First-principles data

compound & case & method & result \\
\hline
gas-phase reaction WCl5 + Si(NH2)3 → WCl4 + SiCl(NH2)3 & second reactant: a molecular model of a K centre, which is a threefold Si with an unpaired electron; surface modeled: silicon nitride & ωB97X-D3(BJ) & first product's Hirshfeld charge on tungsten 0.48 e; Si–Cl internuclear separation for the new bond in the second-listed product 2.07 Å; Mayer bond index for the Si-Cl bond formed in the second product 1.10; q(Si) (Hirshfeld, second product) 0.44 e \\
the gas-phase abstraction WF6 + SiCl3 → WF5 + SiCl3F & - & ωB97X-D3(BJ) & first product's Hirshfeld charge on tungsten 0.94 e; Si–F internuclear separation for the new bond in the second-listed product 1.58 Å; Mayer bond index for the Si-F bond formed in the second product 1.18; q(Si) (Hirshfeld, second product) 0.42 e \\